Calculated properties

Si-Si back-bond oxidation of edge SiH(OH)-Si on an H-saturated Si10 cluster mimicking a (100) silicon face, by H2O2 and HCl in water, 3 extra explicit H2O, preassociated etchant at 1 mol/L, multistep oxidation | LC-ωPBE-D3(BJ)/SMD//B3LYP-D4 (remark: this method missed its lab check) | free energy of activation ΔG_act (25 °C, max. rise from reactants or any prior minimum) 113.7 kJ mol⁻¹ | per-bond log10 TST rate (rate in s⁻¹) for 1 M preassociated etchant at T = 25 °C -7.1
substitutional Ga on an Al site near the amorphous Al2O3/amorphous InGa3Zn2O8 interface, site in the amorphous Al2O3 film, 2.0 Å off interface 2, CN = 4 (O) | HISS (remark: one site in one model; shallow levels aren't counted) | stable charge state at the VBM of amorphous InGa3Zn2O8 1 e | stable charge q with the Fermi energy at the amorphous InGa3Zn2O8 conduction-band edge 0.00 e
bixbyite yttrium(III) oxide, (Zr_Y + O_i) complex, charge 0, spin 1/2, on the Y site with 6 O at a mean 2.28 Å, about C1 symmetry, nucleus: O with 1 O at 2.17 Å, 1 Zr at 2.20 Å and 3 Y at 2.27 to 2.48 Å, 2.17 Å from the atom with the most spin | r²SCAN on HSE06 geometries (remark: this charge is never the stable one; in a test radical the isotropic part was over 25% off the all-electron value) | isotropic hyperfine parameter a for ¹⁷O -82.0 MHz | A_dip(¹⁷O) (A∥ = A_iso + 2A_dip) -55.3 MHz
amorphous InGaZnO4 surface model (OH coverage = 6.9 nm⁻²), band of the Ga-O stretch of O bonded to Ga and Si (one mode per cell) at the reacting site before the step O-SiH2(NHtBu)* + H2O → O-SiH2(OH)* + tBuNH2 (earlier: SiH2(NHtBu)2 binds at O-H and loses NHtBu as tBuNH2), cell covering 1.2 square nanometres | rev-vdW-DF2 (remark: such values missed their lab check in r2SCAN+rVV10; one small patch, and a learned potential made the glass) | harmonic frequency 516 1/cm
O-deficient site (V_O) with added N close to the a-Al2O3/a-InGaZn4O7 interface, at a depth of 6.4 Å in amorphous InGaZn4O7 from interface 1 | TASK (remark: one site in one model; a metastable level in HSE06; the glass itself may hold the carrier; the passivant doesn't stay bonded at the defect; a nearby site is lower; a lower state of another sort isn't counted; includes a wider rearrangement of the stack; the same calculation in HSE06 missed its lab check) | (+5/+4) charge transition level above the a-InGaZn4O7 VBM 0.92 eV
Si dangling bond (backed by three O) with added NH2 near the interface of SiO2 on Si0.75Ge0.25(001) strained to Si, at a depth of 3.6 Å in amorphous SiO2 from interface 2 | r2SCAN meta-GGA (remark: one site in one model; this method missed its lab check) | d(N-H), q = 0 1.008 Å | harmonic wavenumber of the N-H stretching vibration for charge state 0 3603 1/cm | anharmonic N–H stretch-mode frequency at charge state 0 3457 1/cm | harmonic ω(N-D) at charge state 0 2633 1/cm | anharmonically corrected N-D stretch wavenumber for charge state 0 2555 1/cm
gaseous GeMe3(NSi2H6), name: (disilylamino)trimethylgermane | CCSD(T)//ωB97X-D3(BJ) (remark: not checked against measurements) | vertical ionisation energy (VIE) 9.07 eV | adiabatic ionisation potential (AIP) 8.55 eV
zero-bias junction of w-Al0.86Sc0.14N(0001) with N-terminated NbN(111) on both sides, 8 cation planes, ordered alloy with zigzag chains of the minority cation, rock-salt NbN strained to the film, single domain, planes counted from the interface the polarization points away from | r²SCAN+rVV10 (remark: not checked against measurements; an electrode reconstructed; an interface reacted) | out-of-plane polar shift between the cation and anion sublattices at cation layer 1 0.47 Å | out-of-plane polar shift between the cation and anion sublattices at cation layer 2 0.52 Å | out-of-plane polar shift between the cation and anion sublattices at cation layer 3 0.54 Å | out-of-plane polar shift between the cation and anion sublattices at cation layer 4 0.54 Å | out-of-plane polar shift between the cation and anion sublattices at cation layer 5 0.54 Å | out-of-plane polar shift between the cation and anion sublattices at cation layer 6 0.54 Å
O_i near the a-HfO2/1L-WS2 interface, 0.1 Å into the monolayer WS2 from interface 1, bonded to 1 S at charge 0, bonded to 1 H + 1 Hf at charge -2 | r²SCAN+rVV10 (remark: one site in one model; one charge is only metastable; the defect moves or rebonds away from this site; the same calculation in HSE06 missed its lab check) | thermodynamic charge transition level ε(-1/-2) relative to the valence band maximum of monolayer WS2 -0.12 eV
rupture of the Si–Cl bond in SiCl2(OH)-Cl by hydrolysis in aqueous medium with HF as promoter, 3 additional explicit water molecules, 1 M etchant, associative mechanism | ωB97M-V/SMD//B3LYP-D4 (remark: this method missed its lab check; another of the molecules may react from a side branch more easily) | gas-phase electronic contribution to the activation free energy at 25 °C -12.4 kJ mol⁻¹ | continuum solvation contribution to ΔG‡ at 25 °C -4.8 kJ mol⁻¹ | ΔZPE term of the free-energy barrier ΔG‡ at 25 °C 8.0 kJ mol⁻¹ | thermal enthalpy contribution to the Gibbs free energy of activation at 25 °C -1.8 kJ mol⁻¹ | activation entropy term −TΔS‡ at 25 °C 58.7 kJ mol⁻¹
uncovered (111) face of iridium, Cl atom (bonded to 3 Ir of the surface) of the adsorbed product of the step MoCl4* → MoCl3* + Cl* (earlier: MoCl5 dissociates at its bond to Cl), adsorbate coverage of 0.98 per nm² | RPBE ΔSCF on r²SCAN+rVV10 geometries (remark: its lab check passed, but had no case like this; the product may have lower forms) | Cl 2p3/2 binding energy (referenced to the Fermi level, calibrated to one measured line) 198.73 eV
SiH3N(CH3)2 adsorbed on Si-terminated NbSi2(10-12) precovered with 5.2 I per nm², 1.53 nm² of surface per periodic cell | RPBE//rev-vdW-DF2 (remark: the same calculation in rev-vdW-DF2 missed its lab check on clean surfaces; an adsorbed state may be short-lived; it may split as it lands; it binds differently on the clean surface) | change in E_ads with respect to the pristine surface (positive = less strongly bound) 1.51 eV